Calculated properties

N_{C} in Mo₄InGeC₂ (P6̄m2) (1 out of 8) was studied in HSE06, where its near-Fermi-level density of states (DOS, window half-width ≈ 0.4 eV) equals 0.450 states/eV per atom.
Within r2SCAN, B_{N} (next to 1 Mo and 5 Sc) in Sc₃MoN₄ (P2/c) (1 out of 16) is found to have a near-Fermi-level density of states (DOS, window half-width ≈ 0.4 eV) of 0.209 states/eV per atom.